At the PBEsol level, TaVO5 (Pm) shows an average V-site bond length (6 nearest neighbors) of 1.906 angstrom.